With HSE06 hybrid DFT, we obtain for ScHfZr2 (P4/mmm) an average volume per atom of 23.4 Å^3/atom.

With r2SCAN meta-GGA, we obtain for MgHgS2 (I-42d, #122) an average volume per atom of 24.2 Å^3/atom.